First-principles data

| Compound | Space group | System | Functional | Result |
|---|---|---|---|---|
| monoclinic RbLiTeBr4Cl2 | C2, #5 | keeping the CsLiTeBr4Cl2 lattice | LDA | effective mass of electrons 1.57 m0 |
| LaYSi2O7 | C2/m | C2 order with 67% unlike pairs | PBEsol | effective mass of electrons 0.56 m0 |
| monoclinic Pb3MoO6 | C2/m, #12 | -3% biaxial strain parallel to (001), zero out-of-plane strain | HSE06 | mean nearest-neighbour (NN) spacing 2.049 Å; smallest first-neighbour distance of oxygen 1.852 Å; longest O–X distance (X = first-shell neighbor) 1.933 Å |
| triclinic C4H20B4Cl2N2O6 | P-1, #2 | - | r2SCAN+D3(BJ) | calculated band-gap energy 4.34 eV |
| SnS3 | P21/m | at 1.5 GPa | LDA | volume 20.8 A^3/atom |
| tetragonal AuBSe2 | I-42d, #122 | - | M08-HX | calculated band-gap energy 4.49 eV |
| orthorhombic C3H3BrO2 | Cmc21, #36 | 4 GPa | r2SCAN+rVV10 | absorption edge at α = 10 μm⁻¹ 3.082 eV; reflectance R at λ = 589 nm 13.11 %; refractive index at a wavelength of 589 nm 2.135; imaginary part of the refractive index at 589 nm 0.000; refractive index at a wavelength of 193 nm 1.867; imaginary part of the refractive index at 193 nm 0.795 |
| K3SeO4F | P-43m | - | r2SCAN | effective mass of electrons 0.63 m0 |